compound	symmetry	theory	remark	ΔHf [eV/atom]
GaCCl	P-3m1	optB88-vdW	doubtful: it includes the strain energy of another functional's geometry	-0.24